Crystal & Case & Theory & Remark & Change from spin-orbit coupling in the optical effective mass (undoped host with as many electrons in rigid bands) [%] \\
\hline
BP (F-43m) with Se on 3.12% of the P sites (1.3×10²¹ cm⁻³) & periodic array of neutral dopants, at the undoped r2SCAN lattice & r²SCAN & the same calculation in HSE06 missed its lab check & 0.0 \\